First-principles data

Task: estimate the r2SCAN-L result for a neutral gallium vacancy (V_Ga) (site 5 of 5) in InGa5N5Sb in P3m1 (36-atom simulation cell, with respect to the elemental phases) (remark: doubtful: it includes the strain energy of another functional's geometry).
Answer: ΔEf 6.35 eV

Q: What does HSE give for In4GaBAs6 in Pm?
A: The calculated band-gap energy is 0.32 eV.